DFT-r2SCAN gives an In atom (neighbours O at 2.15, 2.23, 2.25, 2.30 and 2.47 Å; H at 1.75 Å; nearest metal Zn at 2.96 Å; 1.75 Å from the defect) at interstitial H (charge -1; as H on metal; nearest metals In at 1.7 Å, Ga at 2.7 Å, Zn at 3.0 Å, Zn at 3.3 Å and Ga at 3.5 Å) in low-density amorphous InGaZnO4 (5.24 g/cm³) (remark: not checked against measurements; a learned potential made the glass; usually not the lowest form at this charge; without the cell's charged background, about 0.2 eV higher per unit of positive charge; with the core hole its sign may differ) an In 1s XPS binding energy shift (initial-state approximation) referenced to the mean of all In sites in the defect-free film of 0.04 eV and a defect-induced initial-state shift in the In 1s binding energy of the same atom of -0.52 eV.